orthorhombic SrMgPt2Ga4 in Amm2; PET-OMat-S (machine-learned potential); shear modulus (Hill average) 26.63 GPa; Young's modulus (Hill average) 69.99 GPa; Poisson's ratio (Hill average) 0.314; longitudinal speed of sound in a polycrystal 3.443 km/s; transverse speed of sound in a polycrystal 1.792 km/s; elastic Debye temperature 221.6 K
rhombohedral RbTlTe in R3m; PET-OMAD-S (machine-learned potential); elastic constant C44 9.45 GPa; Poisson's ratio (Hill average) 0.315; longitudinal speed of sound in a polycrystal 2.100 km/s; transverse speed of sound in a polycrystal 1.092 km/s; elastic Debye temperature 105.1 K